Simulation summary

According to LDA, InBN2 in Pmm2 has a computed smallest direct gap of 0.212 eV. At the PBE level, tetragonal WO3 in P4/nmm ((001) biaxial strain, ε = -2%) shows a computed smallest direct gap of 0.516 eV. As measured, unstrained WO3 (P21/c) has a smallest direct gap of 3.5 eV (direct optical gap, photoelectrochemical). According to HSE06@PBE, Ca5Cl2Br8 in P4/n has a computed smallest direct gap of 5.882 eV. According to B3LYP, BaSrZrTiO6 in F-43m has a computed smallest direct gap of 4.229 eV.